IrPtAg3Al5 (P4mm), on the lattice of IrPtNi3Al5 / r²SCAN / density of states within about 0.2 eV of the Fermi energy: 0.281 states/eV per atom
tetragonal CaCrS2 (P4/nmm, #129) / LDA / density of states within about 0.2 eV of the Fermi energy: 0.571 states/eV per atom / degree of spin polarisation around E_F: -16.94 % / max. atomic spin moment m_s: 2.346 Bohr magnetons
Ni2CuAl3 (P3m1) / WC / density of states within about 0.2 eV of the Fermi energy: 0.444 states/eV per atom
monoclinic TaZnCd2In3 (C2/m, #12) / r2SCAN+rVV10 / density of states within about 0.2 eV of the Fermi energy: 0.236 states/eV per atom
delafossite PtCoO2, under uniaxial strain of -2% in the [1-100] direction / HSE06 / density of states within about 0.2 eV of the Fermi energy: 0.064 states/eV per atom / E(ε) − E(0): 2.126 meV per atom / uniaxial stress (tension positive): -4.534 GPa
trigonal In2AlAs2Sb (P-3m1, #164), under biaxial strain of -1.5% in the (0001) plane, other dimensions fixed / r²SCAN / density of states within about 0.2 eV of the Fermi energy: 0.390 states/eV per atom / E(ε) − E(0): 5.266 meV per atom / average in-plane stress (tensile positive): -2.548 GPa
tetragonal In5PAs4 (I4/mmm, #139) / LDA / density of states within about 0.2 eV of the Fermi energy: 0.540 states/eV per atom
tetragonal Ti2MnNi2CoAl2 (P-4m2, #115) / LDA / density of states within about 0.2 eV of the Fermi energy: 0.639 states/eV per atom
VMn3Se6 (R-3) / r²SCAN / density of states within about 0.2 eV of the Fermi energy: 0.489 states/eV per atom / degree of spin polarisation around E_F: 99.98 % / max. atomic spin moment m_s: 4.127 Bohr magnetons
cubic V6RhGa (Pm-3, #200), (110) plane strained biaxially by -2.25% / r²SCAN / density of states within about 0.2 eV of the Fermi energy: 0.955 states/eV per atom / E(ε) − E(0): 15.56 meV per atom / average in-plane stress (tensile positive): -8.438 GPa
orthorhombic LaAuSbBi (Pmm2, #25), under uniaxial strain of -3% in the [001] direction / MS2 / density of states within about 0.2 eV of the Fermi energy: 0.361 states/eV per atom
ZrGa2-type TiAl2, (100) plane strained biaxially by +1.5% / N12 / density of states within about 0.2 eV of the Fermi energy: 0.435 states/eV per atom / E(ε) − E(0): 3.983 meV per atom / average in-plane stress (tensile positive): 3.185 GPa